Computed values

According to r2SCAN+rVV10, AuLaS (space group P63/mmc) has an atomic volume of 22.7 A^3/atom. At the r2SCAN level, Pd3FeSi2 (space group P21/m) shows an atomic volume of 13.6 A^3/atom. According to r2SCAN+rVV10, Co2Te3 (space group P-31c) has an atomic volume of 20.7 A^3/atom. At the r2SCAN+rVV10 level, Bi4SnCr2 (space group P-1) shows an atomic volume of 28.3 A^3/atom. At the r2SCAN+D4 level, W3Se2S12 (space group P1) shows an atomic volume of 23.9 A^3/atom. At the r2SCAN level, Cs20P6TeCl14 (space group P-3) shows an atomic volume of 43.6 A^3/atom. At the r2SCAN level, Sr2SbF (space group P4/nmm) shows an atomic volume of 27.7 A^3/atom. According to r2SCAN, ThZr3Pt4 (space group Pmm2) has an atomic volume of 20.6 A^3/atom. According to r2SCAN, MoScZnS4 (space group Imma) has an atomic volume of 19.8 A^3/atom. At the r2SCANh level, Ni3Ca6NaO12 (space group C2) shows an atomic volume of 11.3 A^3/atom. At the r2SCAN level, GaMn2TiC2 (space group P63/mmc) shows an atomic volume of 11.0 A^3/atom. At the r2SCAN level, Re5B7 (space group P63/mmc) shows an atomic volume of 9.8 A^3/atom. At the r2SCAN+rVV10 level, BiCrMg2 (space group Cmmm) shows an atomic volume of 21.9 A^3/atom. At the r2SCAN level, BeB2O4 (space group Cc) shows an atomic volume of 7.1 A^3/atom. At the r2SCAN+rVV10 level, V3NiSb5 (space group Pm) shows an atomic volume of 20.1 A^3/atom. According to r2SCAN, InCr2Nb3 (space group P63/mmc) has an atomic volume of 17.3 A^3/atom.